At the HSE level, Pd₃As₂Se₄ (C2/c, monoclinic) shows a calculated bandgap energy of 1.1 eV.

At the r²SCAN+rVV10 level, NaSrHgBi (P4₂/mmc, tetragonal) shows a compression modulus of 31 GPa.

At the r²SCAN level, the (0001) surface of CsTa(BO3)2 (R-3m) (remark: may be polar) shows a surface energy of 0.9 J m⁻².

At the HSE level, TiBr₂ (P6₃/mmc, hexagonal) shows a calculated bandgap energy of 1.6 eV.